Task: estimate the HSE result for Ba4Zn2PNAs2 (space group Pm) (-1.5% biaxial strain in the (001) plane).
Answer: theoretical smallest direct gap 1.115 eV

Q: What does GGA-PBEsol give for a sheet of Sn2SSe3 (remark: doubtful)?
A: The ionization potential is 6.11 eV.

Task: estimate the HSE result for InGa3As3P (space group R3m).
Answer: theoretical band gap 1.23 eV

Q: What does WC give for CuAu-type copper indium disulfide (uniaxial strain ε = +1% along [110])?
A: The reflectance at 589 nm is 26.22 %, the refractive index at 589 nm is 2.812, the extinction coefficient at 589 nm is 0.846, the refractive index at 193 nm is 1.821 and the extinction coefficient at 193 nm is 1.781.
Experimentally, unstrained CuInS2 (chalcopyrite, I-42d) has a refractive index of 2.6.

Task: estimate the r²SCAN+D3(BJ) result for S$_6$SnTaZr (space group Cm) (+1% (001) biaxial strain).
Answer: theoretical band gap 0.00 eV

Q: What does r²SCAN give for Al$_7$Cu$_6$Pt (space group P2/m)?
A: The bulk modulus is 140 GPa.

Task: estimate the PET-OMAD-S (machine-learned potential) result for pyrochlore-type indium pyrosilicate (shear strain of +1.8% between the [001] and [110] directions).
Answer: energy relative to the unstrained cell 0.785 meV/atom and shear stress 1.445 GPa

Task: estimate the TASK result for Nb$_2$O$_8$Pb$_3$ (space group R-3m).
Answer: electron effective mass 1.73 m_e

Q: What does PET-OMat-S (machine-learned potential) give for CoCu$_2$HfSe$_4$ (space group I-42m) (remark: without LO-TO splitting)?
A: The highest zone-center phonon is 224 cm-1.

Task: estimate the DFT-LDA result for Al$_2$Ga$_2$N$_3$P (space group Cm) (remark: doubtful: it includes the strain energy of another functional's geometry).
Answer: formation energy -0.79 eV/atom

Q: What does r²SCAN-L give for Cr$_3$Rh$_4$ (space group I4/mmm)?
A: The volume is 13.0 Å³/atom.

Q: What does GGA-PBEsol give for Na$_2$Se$_4$SiZn (space group I-42m)?
A: The lowest optical phonon at the zone centre (negative if imaginary) is 53.75 cm⁻¹, the mean electronic relative permittivity is 5.238, the onset of strong absorption (10 per μm) is 2.906 eV, the reflectance at 589 nm is 21.46 %, the refractive index at 589 nm is 2.710 and the extinction coefficient at 589 nm is 0.198.